Calculated properties

CoCl on the mixed aluminum/cobalt-terminated CoAl (110) surface was studied in rev-vdW-DF2 (remark: the program warned about an electronic state), where its shortest Co_ads–Co_surf distance equals 2.25 Å, its shortest Co–Al bond length between adsorbate and surface equals 2.58 Å and its Co–Cl bond length in the adsorbate equals 2.09 Å. CoCl2 on Co(0001) was studied in rev-vdW-DF2, where its shortest Co_ads–Co_surf distance equals 2.26 Å, its shortest Cl–Co bond length between adsorbate and surface equals 2.31 Å and its maximum Co–Cl bond distance in the adsorbate equals 2.18 Å.